## open-framework Si (Si24), point defect Co_Si (site 1 of 3), 1 in every 60 substituted
r2SCAN results
net spin moment of the cell: 1 μB
largest spin moment on one atom: 0.988 μB